According to r2SCAN, BaAg₃Si in #107 has a lowest optical phonon at the zone centre (negative if imaginary) of 26.10 cm⁻¹.
At the PET-OMAD-S+D3(BJ) (machine-learned potential) level, MgSnZn₂O₄ in #25 shows a lowest optical phonon at the zone centre (negative if imaginary) of -92.04 cm⁻¹.
At the LDA level, Bi₇AsS₁₂ in #6 shows a calculated band gap of 1.1 eV.
According to PBEsol, LiRhSe₂ in #164 (remark: doubtful) has a mean electronic relative permittivity of 21.70 and a long-wavelength refractive index (mean over directions) of 4.658.
According to SevenNet-0+D3(BJ) (machine-learned potential), MgGa2Se3Te in P1 (remark: without LO-TO splitting) has a top optical phonon of 276 cm⁻¹.
According to LDA, magnesium telluride (MgTe) in #136 (external pressure of 1.5 GPa) has a static permittivity of 8. In the lab, MgTe (β, wurtzite, P63mc) at ambient pressure shows a static permittivity of 6.1.
At the PBEsol level, Fr₆H₂BrCl₃ in #8 (biaxially strained by +1.5% in the (100) plane) shows a volume of 42 Å³ per atom.
At the LDA level, KPt2Se3 in R-3m shows a volume of 24 Å³ per atom.
At the PBEsol level, Ga₃NSb₂ in #8 shows a highest zone-centre vibration of the computed cell of 581.5 cm⁻¹.
At the PBEsol level, NbTi₃Sb₂P₂ in #156 shows a density of states within about 0.2 eV of the Fermi level of 0.414 states/eV per atom, a shear modulus (Hill average) of 79.94 GPa, a Young's modulus (Hill average) of 199.6 GPa, an elastic constant C11 of 208.8 GPa, an elastic constant C12 of 82.42 GPa and an elastic constant C13 of 101.4 GPa.
At the MACE-MPA-0+D3(BJ) (machine-learned potential) level, CaZn₂TeO₆ in #146 shows a volume of 12 Å³ per atom.
At the MACE-MPA-0 (machine-learned potential) level, K₂TiNbO₆ in #225 shows a longitudinal speed of sound in a polycrystal of 8.139 km/s, a transverse speed of sound in a polycrystal of 4.602 km/s and an elastic Debye temperature of 649.4 K.
According to LDA, Cs₂HgSnTe₄ in #121 has an elastic Debye temperature of 124.0 K.
At the r2SCAN+D3(BJ) level, Sr2CdO2Br2 in C2/m (remark: without LO-TO splitting) shows a top optical phonon of 573 cm⁻¹.
At the rev-vdW-DF2 level, scandium monosilicide (ScSi) in #62 shows a density of states within about 0.2 eV of the Fermi level of 0.505 states/eV per atom.
According to HSE06, RbHI2 in I4/mcm has a calculated smallest direct gap of 4.786 eV.
At the optPBE-vdW level, niobium diarsenide (NbAs₂) in #12 (biaxially strained by +1.5% in the (001) plane) shows an energy relative to the unstrained cell of 6.346 meV/atom and a mean in-plane stress, positive in tension of 3.607 GPa.
At the r2SCAN level, Cs₂Li₂PtO₄ in #12 shows a volume of 15 Å³ per atom.
At the Stillinger-Weber (force field) level, Cd₂Hg₃STe₄ in #8 shows a lowest optical phonon at the zone centre (negative if imaginary) of 37.76 cm⁻¹.
At the MACE-MPA-0 (machine-learned potential) level, barium aluminum niobate (Ba₂AlNbO₆) in #123 shows an energy of formation of -3.0 eV per atom.
At the r2SCAN level, CuHfSn in #186 shows a resistivity from phonons at 300 K (in the basal plane) of 62.88 μΩ cm, a resistivity from phonons at 300 K (along c) of 16.00 μΩ cm, an electron-phonon coupling constant λ of 0.287 and an electrons' mean free path at 300 K of 7.731 nm.
According to rVV10, Ru₂IrNi₂Al₅ in #99 ([100] axis strained uniaxially by +1.5%) has a calculated band gap of 0.0 eV.
At the PBEsol level, Fe₂NiSi in #216 shows a volume of 11 Å³ per atom.
At the SCAN+rVV10 level, Ba₃ZnCdSb₄ in #8 shows a volume of 34 Å³ per atom.
At the r2SCANh level, CrTiSi₃C₅ in #156 (biaxially strained by +1% in the (0001) plane) shows a calculated band gap of 0.8 eV.
According to MACE-MPA-0 (machine-learned potential), titanium monosulfide (TiS) in #187 has an energy of formation of -1.4 eV per atom. Experimentally, TiS (P63/mmc) has a formation enthalpy of -65 kcal/mol (298 K).
At the HSE06 level, AuAg₃ in #139 (biaxially strained by -3% in the (001) plane) shows a density of states within about 0.2 eV of the Fermi level of 0.222 states/eV per atom, a mean Fermi velocity of 15.12 10⁵ m/s, an energy relative to the unstrained cell of 10.79 meV/atom and a mean in-plane stress, positive in tension of -3.632 GPa.
According to LDA, Ti₂TaN₃ in #139 has a volume of 10 Å³ per atom.
At the MACE-MPA-0 (machine-learned potential) level, CaCuSi₂ in #194 shows a bulk modulus of 72 GPa.
At the SevenNet-0 (machine-learned potential) level, Nb₂Mo₂CN₃ in #10 shows a bulk modulus of 184 GPa.
According to LDA, chalcopyrite zinc germanium phosphide (biaxially strained by -1% in the (110) plane) has a calculated band gap of 1.1 eV. Experiment gives unstrained ZnGeP2 (I-42d) a band gap of 2.2 eV.
According to optB86b-vdW, GaAlB₂N₄ in #160 (external pressure of 20 GPa) has a volume of 8 Å³ per atom.